Calculated properties

Within r2SCAN, Gd₅Sn₃ [P6₃/mcm] is found to have a Sn 5p orbital occupancy per atom of 3.1 and a Sn 5p-band center vs. EF (occupied states) of -1.74 eV.
As₂CaCoNi [I4̄m2] was studied in r2SCAN, where its volume-normalised absorption cross-section of a small spherical particle in water over 400–700 nm equals 23 μm²/μm³ and its volume-normalised absorption cross-section of a small spherical particle in water over 700–1350 nm equals 6.2 μm²/μm³.
Within HSE06, BrClO₂Pr₂ [P4mm] (remark: 4f levels left out) is found to have a calculated lowest direct bandgap of 5.81 eV.
Cl₆GaInPa [P3̄1c] was studied in r2SCAN+rVV10, where its net magnetic moment μ equals 0.11 Bohr magnetons per atom.